With HSE06 hybrid DFT, we obtain for O in place of N at the interface of Pt(311) on GaN(10-10) (2.02×10¹⁴ per cm²) (remark: a lone dopant may differ; an idealized interface; the same calculation in r2SCAN failed its lab check on Si and Ge) a change in n-type Schottky barrier height (doped − undoped) of -0.57 eV.